Calculated properties

At the PBEsol-1/2 level, cation-ordered wurtzite Zn3WN4 shows a PBEsol-1/2 lowest direct band gap minus fundamental band gap of 0.16 eV.

At the PBEsol-1/2 level, In2SnTe [I-42d] shows a PBEsol-1/2 lowest direct band gap minus fundamental band gap of 0.00 eV.